Computed values

[DFT-HSE06] MgPb4S5 [C2/m], Sb incorporated on the Pb sublattice (site 1 of 2), 1 of 12 replaced: theoretical largest energy gap near the Fermi level = 0.465 eV, theoretical energy separation between the highest filled and lowest empty states = 0.000 eV
[PET-OMat-S (machine-learned potential)] Pd2Au3Sn2 [C2/m], (001) surface, d_slab = 7.7 Å: surface energy per unit area = 0.76 J/m2
[HLE17] SrHfIr2Al [I-4m2], (100) surface, 4.2 Å film: workfunction = 3.57 eV
[DFT-PBEsol] BaTiO3 [C2/c], (010) surface, 10.8 Å film: CBM depth below vacuum = 1.82 eV [experimental value: BaTiO3 (phase not stated): electron affinity 3.82 eV (conduction band minimum relative to vacuum)]
[PET-OMAD-S (machine-learned potential)] Sc2SiSe [R-3m], (11-20) surface, 7.6 Å film: surface energy per unit area = 1.37 J/m2
[r²SCAN+rVV10] PdCuAl2 [P4/mmm], neutral Pd vacancy, 32-atom cell, from the pure elements: ΔE_f = 1.87 eV
[DFT-r2SCAN] Hf2TiTaN [P4/mmm], Nb incorporated on the Hf sublattice, 1 of 12 replaced: unit-cell edge length a = 4.470 Å, lattice parameter c = 4.092 Å, average of the 2 shortest interatomic distances from the doping site = 2.233 Å, relative change in volume per atom = -0.648 %
[DFT-r2SCAN] TiTa2Mo6 [P-31m], Cr incorporated on the Mo sublattice, 1 of 18 replaced: average DOS within approximately ±0.4 eV of the Fermi level = 0.678 states/eV per atom